Calculated properties

[DFT (PBE)] PbBr2 (P42/mnm), +1% biaxial strain in the (001) plane, other dimensions held: m_h* (harmonic average over directions) = 0.980 m₀